First-principles data

compound	symmetry	case	theory	remark	result
amorphous In-Zn oxide (In:Zn = 5:1)	-	In atom (neighbours O at 2.16, 2.16, 2.24, 2.25 and 2.34 Å; H at 1.87 Å; nearest metal Zn at 3.15 Å; 1.87 Å from the defect) at an O vacancy holding two H (charge 0; as two H on metals; the missing O was bonded to 3 In; nearest metals In at 1.8 Å, In at 2.2 Å, In at 2.3 Å, In at 3.1 Å and In at 3.3 Å)	LAK ΔSCF on r2SCAN geometries	not checked against measurements; a learned potential made the glass; includes a lasting rearrangement of the glass	In 3d XPS binding energy shift vs. the mean over In atoms in the defect-free film 0.19 eV
In-Zn-O in the amorphous phase (In:Zn at. ratio 1:2)	-	In atom (with a share of the trapped electrons; neighbours O at 2.13, 2.14 and 2.16 Å; nearest metal Zn at 2.72 Å; 1.57 Å from the defect) at an O vacancy with one H 2.5 Å away (charge -1; as H on metal; the missing O was bonded to 1 In and 3 Zn; the metals nearest to the vacant site are In at 1.6 Å, Zn at 1.8 Å, Zn at 1.8 Å, Zn at 2.1 Å and In at 3.4 Å)	r2SCAN ΔSCF	not checked against measurements; a learned potential made the glass; it may ionize in a larger cell; metals trap two of the electrons, and in HSE06 such forms are almost never as stable as charge +1; without the cell's charged background, about 0.2 eV higher per unit of positive charge	In 3d XPS binding energy shift vs. the mean over In atoms in the defect-free film -0.23 eV
In-Ga-O in the amorphous phase (In:Ga at. ratio 2:1)	-	In atom (with a share of the trapped electrons; neighbours O at 2.16, 2.19, 2.26, 2.29 and 2.35 Å; nearest metal In at 2.75 Å; 2.08 Å from the defect) at an O vacancy (charge 0; the missing O was bonded to 4 In; nearest metals In at 1.8 Å, In at 2.1 Å, In at 2.3 Å, In at 2.7 Å and Ga at 3.7 Å)	LAK ΔSCF on r2SCAN geometries	not checked against measurements; a learned potential made the glass	In 3d XPS binding energy shift vs. the mean over In atoms in the defect-free film -0.41 eV
amorphous In-Ga-Zn oxide (In:Ga:Zn = 3:1:1)	-	In atom (neighbours O at 2.11, 2.12, 2.18, 2.19 and 2.45 Å; H at 1.85 Å; nearest metal Zn at 3.18 Å; 1.85 Å from the defect) at an O vacancy holding one H (charge -1; as H on metal; the missing O was bonded to 3 In and 1 Zn; nearest metals In at 2.0 Å, Zn at 2.2 Å, In at 2.3 Å, In at 2.3 Å and Ga at 3.0 Å)	r2SCAN ΔSCF	not checked against measurements; a learned potential made the glass; it may ionize in a larger cell; metals trap two of the electrons, and in HSE06 such forms are almost never as stable as charge +1; includes a lasting rearrangement of the glass; without the cell's charged background, about 0.2 eV higher per unit of positive charge	In 3d XPS binding energy shift vs. the mean over In atoms in the defect-free film -0.23 eV
amorphous indium gallium zinc oxide with an atomic ratio of In:Ga:Zn = 2:1:2	-	In atom (with a share of the trapped electrons; neighbours O at 2.12, 2.22 and 2.29 Å; nearest metal Ga at 2.73 Å; 1.62 Å from the defect) at an O vacancy holding one H (charge -1; as H on metal; the missing O was bonded to 2 In and 1 Ga; nearest metals Ga at 1.6 Å, In at 1.6 Å, In at 2.8 Å, Ga at 3.2 Å and Zn at 3.5 Å)	LAK ΔSCF on r2SCAN geometries	not checked against measurements; a learned potential made the glass; it may ionize in a larger cell; metals trap two of the electrons, and in HSE06 such forms are almost never as stable as charge +1; without the cell's charged background, about 0.2 eV higher per unit of positive charge	In 3d XPS binding energy shift vs. the mean over In atoms in the defect-free film -0.28 eV
amorphous indium gallium zinc oxide with an atomic ratio of In:Ga:Zn = 2:1:3	-	In atom (neighbours O at 2.09, 2.13, 2.22, 2.26 and 2.33 Å; H at 1.92 Å; nearest metal Zn at 2.92 Å; 1.92 Å from the defect) at interstitial H (charge -1; as H on metal; nearest metals In at 1.9 Å, In at 2.0 Å, In at 3.0 Å, Zn at 3.5 Å and Zn at 3.6 Å)	LAK ΔSCF on r2SCAN geometries	not checked against measurements; a learned potential made the glass; usually not the lowest form at this charge; includes a lasting rearrangement of the glass; without the cell's charged background, about 0.2 eV higher per unit of positive charge	In 3d XPS binding energy shift vs. the mean over In atoms in the defect-free film -0.19 eV
In-Ga-O in the amorphous phase (In:Ga at. ratio 3:1)	-	In atom (neighbours O at 2.05, 2.11, 2.11, 2.12 and 2.47 Å; nearest metal Ga at 3.35 Å; 2.91 Å from the defect) at interstitial H (charge +1; as a hydroxyl; nearest metals Ga at 2.4 Å, In at 2.6 Å, In at 2.7 Å, In at 2.9 Å and In at 3.1 Å)	r2SCAN ΔSCF	not checked against measurements; a learned potential made the glass; without the cell's charged background, about 0.2 eV higher per unit of positive charge	In 3d XPS binding energy shift vs. the mean over In atoms in the defect-free film 0.17 eV
In-Zn-O in the amorphous phase (In:Zn at. ratio 2:1)	-	In atom (neighbours O at 2.12, 2.13, 2.13 and 2.16 Å; H at 1.78 Å; nearest metal Zn at 3.03 Å; 1.78 Å from the defect) at an O vacancy holding one H (charge -1; as H on metal; the missing O was bonded to 3 In; nearest metals In at 1.9 Å, In at 2.0 Å, In at 2.7 Å, Zn at 3.0 Å and Zn at 3.1 Å)	HSE06 ΔSCF on r2SCAN geometries	not checked against measurements; a learned potential made the glass; it may ionize in a larger cell; metals trap two of the electrons, and in HSE06 such forms are almost never as stable as charge +1; without the cell's charged background, about 0.2 eV higher per unit of positive charge	In 3d XPS binding energy shift vs. the mean over In atoms in the defect-free film 0.19 eV
In-Ga-O in the amorphous phase (In:Ga at. ratio 1:5)	-	In atom (with a share of the trapped electrons; neighbours O at 2.14, 2.20 and 2.22 Å; nearest metal Ga at 2.70 Å; 2.21 Å from the defect) at an O vacancy holding one H (charge -1; as H on metal; the missing O was bonded to 1 In and 2 Ga; nearest metals Ga at 1.6 Å, Ga at 2.0 Å, In at 2.2 Å, Ga at 3.3 Å and Ga at 3.3 Å)	HSE06 ΔSCF on r2SCAN geometries	not checked against measurements; a learned potential made the glass; metals trap two of the electrons, and in HSE06 such forms are almost never as stable as charge +1; without the cell's charged background, about 0.2 eV higher per unit of positive charge	In 3d XPS binding energy shift vs. the mean over In atoms in the defect-free film -0.43 eV
amorphous indium gallium zinc oxide with an atomic ratio of In:Ga:Zn = 1:1:4	-	In atom (with a share of the trapped electrons; neighbours O at 2.08, 2.09 and 2.12 Å; nearest metal In at 2.77 Å; 3.54 Å from the defect) at interstitial H (charge -1; as a hydroxyl; nearest metals Zn at 2.5 Å, Zn at 2.5 Å, In at 2.7 Å, Zn at 2.7 Å and Zn at 2.8 Å)	r2SCAN ΔSCF	not checked against measurements; a learned potential made the glass; metals trap two of the electrons, and in HSE06 such forms are almost never as stable as charge +1; includes a lasting rearrangement of the glass; without the cell's charged background, about 0.2 eV higher per unit of positive charge	In 3d XPS binding energy shift vs. the mean over In atoms in the defect-free film -0.21 eV
glassy In₂O₃	-	In atom (with a share of the trapped electrons; neighbours O at 2.08, 2.08, 2.19 and 2.25 Å; nearest metal In at 2.88 Å; 1.7 Å from the defect) at an O vacancy (charge 0; the missing O was bonded to 4 In; nearest metals In at 1.7 Å, In at 2.2 Å, In at 2.3 Å, In at 2.6 Å and In at 3.8 Å)	r2SCAN ΔSCF	not checked against measurements; a learned potential made the glass; it may ionize in a larger cell; includes a lasting rearrangement of the glass	In 3d XPS binding energy shift vs. the mean over In atoms in the defect-free film -0.49 eV
amorphous In-Ga-Zn oxide (In:Ga:Zn = 3:2:1)	-	In atom (with a share of the trapped electrons; neighbours O at 2.13, 2.21, 2.41 and 2.52 Å; nearest metal In at 2.87 Å; 5.37 Å from the defect) at interstitial H (charge -1; as a hydroxyl; nearest metals Ga at 2.3 Å, Zn at 2.6 Å, In at 2.7 Å, Ga at 2.7 Å and Ga at 3.0 Å)	LAK ΔSCF on r2SCAN geometries	not checked against measurements; a learned potential made the glass; it may ionize in a larger cell; metals trap two of the electrons, and in HSE06 such forms are almost never as stable as charge +1; without the cell's charged background, about 0.2 eV higher per unit of positive charge	In 3d XPS binding energy shift vs. the mean over In atoms in the defect-free film -0.36 eV
amorphous In-Ga-Zn oxide (In:Ga:Zn = 2:3:1)	-	In atom (neighbours O at 2.01, 2.07, 2.07, 2.24 and 2.44 Å; nearest metal Ga at 3.05 Å; 2.74 Å from the defect) at interstitial H (charge +1; as a hydroxyl; nearest metals Zn at 2.5 Å, Ga at 2.6 Å, In at 2.6 Å, In at 2.7 Å and In at 2.7 Å)	r2SCAN ΔSCF	not checked against measurements; a learned potential made the glass; without the cell's charged background, about 0.2 eV higher per unit of positive charge	In 3d XPS binding energy shift vs. the mean over In atoms in the defect-free film 0.19 eV
amorphous In-Ga-Zn oxide (In:Ga:Zn = 10:1:1)	-	In atom (with a share of the trapped electrons; neighbours O at 2.16, 2.19, 2.27 and 2.32 Å; nearest metal In at 2.99 Å; 2.04 Å from the defect) at an O vacancy holding one H (charge -1; as H on metal; the missing O was bonded to 4 In; nearest metals In at 2.0 Å, In at 2.0 Å, In at 2.5 Å, In at 2.5 Å and Zn at 3.4 Å)	LAK ΔSCF on r2SCAN geometries	not checked against measurements; a learned potential made the glass; it may ionize in a larger cell; metals trap two of the electrons, and in HSE06 such forms are almost never as stable as charge +1; without the cell's charged background, about 0.2 eV higher per unit of positive charge	In 3d XPS binding energy shift vs. the mean over In atoms in the defect-free film -0.58 eV
amorphous In-Zn oxide (In:Zn = 1:1)	-	In atom (with a share of the trapped electrons; neighbours O at 2.10, 2.17, 2.24, 2.37 and 2.49 Å; nearest metal In at 3.07 Å; 1.82 Å from the defect) at an O vacancy with one H 2.2 Å away (charge -1; as H on metal; the missing O was bonded to 2 In and 1 Zn; the metals nearest to the vacant site are In at 1.6 Å, In at 1.8 Å, Zn at 2.3 Å, In at 3.2 Å and In at 3.3 Å)	r2SCAN ΔSCF	not checked against measurements; a learned potential made the glass; the structure isn't a minimum in HSE06; it may ionize in a larger cell; metals trap two of the electrons, and in HSE06 such forms are almost never as stable as charge +1; without the cell's charged background, about 0.2 eV higher per unit of positive charge	In 3d XPS binding energy shift vs. the mean over In atoms in the defect-free film -0.01 eV
amorphous In₃GaZn₂O₈ with an amorphous HfO₂ overlayer	-	In atom (bonded to 5 O at 2.11 to 2.25 Å; 2.4 Å from the defect's centre; 0.1 Å into the amorphous In3GaZn2O8 from the interface) at an O vacancy (charge +2; 0.7 Å into the amorphous In3GaZn2O8 from the interface) in a stack	r2SCAN ΔSCF on HSE06 geometries	atoms' shifts narrowly missed their lab check; one small model of the interface; not converged with the cell's size	change in the same atom's In 3d binding energy on introducing the defect 0.62 eV
glassy InGaZnO₄	-	In atom (neighbours O at 2.10, 2.20, 2.23, 2.24 and 2.41 Å; H at 1.80 Å; nearest metal Zn at 3.09 Å; 1.8 Å from the defect) at an O vacancy with one H 3.4 Å away (charge -1; as H on metal; the missing O was bonded to 3 In and 1 Ga; the metals nearest to the vacant site are Ga at 1.5 Å, Zn at 1.9 Å, Ga at 2.2 Å, Zn at 3.2 Å and Ga at 3.3 Å)	r2SCAN ΔSCF	not checked against measurements; a learned potential made the glass; metals trap two of the electrons, and in HSE06 such forms are almost never as stable as charge +1; without the cell's charged background, about 0.2 eV higher per unit of positive charge	In 3d XPS binding energy shift vs. the mean over In atoms in the defect-free film -0.29 eV
amorphous InGaZn₄O₇ with an amorphous Al₂O₃ overlayer	-	In atom (bonded to 5 O at 2.06 to 2.19 Å; 2.3 Å from the defect's centre; 2.1 Å into the amorphous InGaZn4O7 from the interface) at an O vacancy (charge 0; 1.4 Å into the amorphous InGaZn4O7 from the interface) in a stack	r2SCAN ΔSCF on HSE06 geometries	atoms' shifts narrowly missed their lab check; one small model of the interface	change in the same atom's In 3d binding energy on introducing the defect 0.09 eV
amorphous InGaZnO₄ with an amorphous SiO₂ overlayer	-	In atom (bonded to 5 O at 1.98 to 2.42 Å; 4.8 Å from the defect's centre; 0.6 Å into the amorphous SiO2 from the interface) at an O vacancy with added S (charge +6; 2.8 Å into the amorphous InGaZnO4 from the interface) in a stack	r2SCAN ΔSCF on HSE06 geometries	atoms' shifts narrowly missed their lab check; one small model of the interface; includes a wider rearrangement of the stack; an unsure alignment; atoms move off their sites; the passivant doesn't stay bonded at the defect	change in the same atom's In 3d binding energy on introducing the defect 1.23 eV
amorphous InGa₃Zn₂O₈ with an amorphous Al₂O₃ overlayer	-	In atom (bonded to 6 O at 2.07 to 2.43 Å; bonded to the added O; 5.6 Å into the amorphous InGa3Zn2O8 from the other interface) at interstitial O (charge 0; 6.4 Å into the amorphous InGa3Zn2O8 from the interface) in a stack	PBEsol ΔSCF on HSE06 geometries	atoms' shifts narrowly missed their lab check; one small model of the interface; includes a wider rearrangement of the stack; atoms move off their sites	change in the same atom's In 3d binding energy on introducing the defect 0.09 eV; contribution of initial-state effects to the indium 3d XPS shift compared with the same atom without the defect 0.10 eV; final-state component of the In 3d CLS vs. the same atom in the defect-free cell -0.01 eV
amorphous InGaZn₄O₇ with an amorphous HfO₂ overlayer	-	added In atom (bonded to 5 O at 2.00 to 2.30 Å; 0.6 Å into the amorphous HfO2 from the interface) at In on Hf's site (charge -1; 0.6 Å into the amorphous HfO2 from the interface) in a stack	PBEsol ΔSCF on HSE06 geometries	atoms' shifts narrowly missed their lab check; one small model of the interface; includes this model's interface dipole	In 3d CLS vs. mean BE inside defect-free a-InGaZn₄O₇ -0.61 eV; indium 3d chemical shift excluding final-state screening, referred to the average photoemission line inside the amorphous InGaZn₄O₇ film without the defect -0.68 eV; In 3d binding energy shift arising from final-state effects, relative to the average line inside the amorphous InGaZn₄O₇ in the absence of the defect 0.07 eV
amorphous InGaZnO₄ with an amorphous HfO₂ overlayer	-	In atom (bonded to 5 O at 2.03 to 2.15 Å; 2.8 Å from the defect's centre; 4.7 Å into the amorphous InGaZnO4 from the interface) at interstitial H (charge +1; 5.8 Å into the amorphous InGaZnO4 from the interface) in a stack	HSE06 ΔSCF	atoms' shifts narrowly missed their lab check; one small model of the interface	In 3d CLS vs. mean BE inside defect-free a-InGaZnO₄ 0.61 eV
amorphous Al2O3 on amorphous InGaZnO4	-	In atom (bonded to 5 O at 2.04 to 2.32 Å; 3.2 Å from the defect's centre; 0.9 Å into the amorphous InGaZnO4 from the interface) at an O vacancy with added N (charge +4; spin moment 1 μB; 3.4 Å into the amorphous InGaZnO4 from the interface) in a stack	PBEsol ΔSCF on HSE06 geometries	atoms' shifts narrowly missed their lab check; one small model of the interface; the mean of any spin-split line; includes a wider rearrangement of the stack; an unsure alignment; atoms move off their sites; the defect has rebonded away from its first site	change in the same atom's In 3d binding energy on introducing the defect 0.43 eV
In-Ga-O in the amorphous phase (In:Ga at. ratio 1:1)	-	metal with a share of the trapped electrons at an O vacancy (charge 0)	r2SCAN ΔSCF	not checked against measurements; a learned potential made the glass; some sites may ionize in a larger cell; some sites aren't minima in HSE06; some sites include a lasting rearrangement of the glass	site-averaged In 3d CLS in 5-fold oxygen coordination (7 sites, site BE minus mean In BE in the defect-free film) -0.43 eV
amorphous indium gallium zinc oxide with an atomic ratio of In:Ga:Zn = 1:4:1	-	In atom (with a share of the trapped electrons; neighbours O at 2.03, 2.14 and 2.19 Å; nearest metal Ga at 2.53 Å; 3.4 Å from the defect) at interstitial H (charge -1; as a hydroxyl; nearest metals Ga at 2.5 Å, Ga at 2.7 Å, In at 2.7 Å, In at 2.7 Å and Zn at 2.8 Å)	HSE06 ΔSCF on r2SCAN geometries	not checked against measurements; a learned potential made the glass; metals trap two of the electrons, and in HSE06 such forms are almost never as stable as charge +1; includes a lasting rearrangement of the glass; without the cell's charged background, about 0.2 eV higher per unit of positive charge	In 3d XPS binding energy shift vs. the mean over In atoms in the defect-free film -0.28 eV
monoclinic Ga₂O₃	-	pair made of In incorporated on the Ga sublattice and Hf incorporated on the Ga sublattice (InGa–HfGa), charge +1, on the Ga site with 6 O at 1.94 to 2.07 Å, atom: In with 6 O at 2.06 to 2.23 Å, part of the defect	r2SCAN ΔSCF	such values missed their lab check, which had only other elements	In 3d binding energy minus that of indium substituting for gallium in charge state 0 0.43 eV; initial-state component of the In 3d XPS chemical shift, referenced to indium substituting for gallium in the 0 charge state 0.44 eV; core-hole screening contribution to the In 3d binding-energy shift with respect to substitutional In_Ga with charge 0 -0.01 eV
amorphous indium gallium zinc oxide with an atomic ratio of In:Ga:Zn = 3:1:2	-	In atom (with a share of the trapped electrons; neighbours O at 2.17, 2.18, 2.19 and 2.20 Å; H at 2.41 Å; nearest metal Ga at 2.71 Å; 2.07 Å from the defect) at an O vacancy with one H 2.3 Å away (charge -1; as H on metal; the missing O was bonded to 3 In and 1 Ga; the metals nearest to the vacant site are Ga at 1.8 Å, In at 2.1 Å, In at 2.3 Å, In at 2.7 Å and Zn at 3.0 Å)	r2SCAN ΔSCF	not checked against measurements; a learned potential made the glass; the structure isn't a minimum in HSE06; it may ionize in a larger cell; metals trap two of the electrons, and in HSE06 such forms are almost never as stable as charge +1; without the cell's charged background, about 0.2 eV higher per unit of positive charge	In 3d XPS binding energy shift vs. the mean over In atoms in the defect-free film -0.94 eV
monoclinic HfO2	P21/c	In on Hf's site next to a vacancy of O, charge -3, on the O site with 3 Hf at 2.04 to 2.14 Å, atom: In with 4 O at 2.14 to 2.77 Å, part of the defect	HSE06 ΔSCF on r2SCAN geometries	such values missed their lab check, which had only other elements	In 3d binding energy minus that of indium substituting for hafnium in charge state -1 -1.07 eV
amorphous indium gallium zinc oxide with an atomic ratio of In:Ga:Zn = 5:1:6	-	In atom (neighbours O at 2.08, 2.13, 2.15, 2.25, 2.25 and 2.35 Å; nearest metal Zn at 2.99 Å), pristine, quenched model 7	r2SCAN ΔSCF	not checked against measurements; a learned potential made the glass	In 3d XPS binding energy shift vs. the mean over In atoms in the defect-free film -0.04 eV
Al₂O₃-covered, indium-terminated InP(001)	-	In atom (bonded to 1 O at 2.07 Å and 2 P at 2.46 to 2.55 Å; 0.0 Å from the defect's centre; 0.9 Å into the InP from the interface) at an In dangling bond (backed by two P and one O) (charge +1; 0.9 Å into the InP from the interface) in a stack	HSE06 ΔSCF	atoms' shifts narrowly missed their lab check; one small model of the interface; includes a wider rearrangement of the stack	In 3d XPS chemical shift relative to the average binding energy inside defect-free InP 1.08 eV
CuAu-type In₀.₅Ga₀.₅As	-	Hg incorporated on the Ga sublattice (HgGa), In and Ga in alternate (001) planes (the real alloy is mostly random), charge -1, atom: In with 4 As at 2.59 to 2.64 Å, 4.2 Å from the defect	r2SCAN ΔSCF	such values missed their lab check, which had only other elements; one k-point can split like atoms by about 0.3 eV	In 3d BE shift vs. pristine crystal -0.26 eV; initial-state contribution to the In 3d core-level shift relative to the perfect crystal -0.26 eV; final-state term of the In 3d CLS (referenced to the defect-free bulk) 0.00 eV
amorphous In-Ga oxide (In:Ga = 1:2)	-	In atom (with a share of the trapped electrons; neighbours O at 2.14, 2.20, 2.28, 2.34, 2.53 and 2.62 Å; nearest metal In at 2.69 Å; 2.66 Å from the defect) at interstitial H (charge -1; as a hydroxyl; nearest metals Ga at 2.4 Å, Ga at 2.6 Å, In at 2.7 Å, Ga at 2.9 Å and In at 2.9 Å)	HSE06 ΔSCF on r2SCAN geometries	not checked against measurements; a learned potential made the glass; metals trap two of the electrons, and in HSE06 such forms are almost never as stable as charge +1; includes a lasting rearrangement of the glass; without the cell's charged background, about 0.2 eV higher per unit of positive charge	In 3d XPS binding energy shift vs. the mean over In atoms in the defect-free film -0.27 eV